DFT results

crystal  space group  theory  maximum local magnetic moment [μ_B]  magnetic polarization J [T]  magnitude of the spin polarization at the Fermi level [%]  energy of the lowest non-ferromagnetic order relative to the ferromagnetic state [meV per magnetic atom]
U3CS  Cmcm  r²SCAN  2.03  0.00  0.0  -47